{"formula": "intermetallic NbIr", "sg": "P2/m", "xc": "BEEF-vdW", "remark": "doubtful: it includes the strain energy of another functional's geometry", "formation energy per atom [eV per atom]": -0.52}
{"formula": "zirconium chromium antimonide (Zr₆CrSb₂)", "sg": "P6̄2m", "case": "-1.5% uniaxial deformation along [11̄00]", "xc": "HISS", "computed energy gap [eV]": 0.00}
{"formula": "Ag₂FeSiS₄", "sg": "Pc", "case": "magnetic moments in a 90° spiral", "xc": "HSE06", "maximum local spin moment [μB]": 3.454}
{"formula": "hexagonal ZrO", "sg": "P-62m", "case": "+1.5% biaxial strain in the (0001) plane", "xc": "HSE06", "electronic DOS in a window of about ±0.2 eV centered on the Fermi energy [states/eV per atom]": 0.029}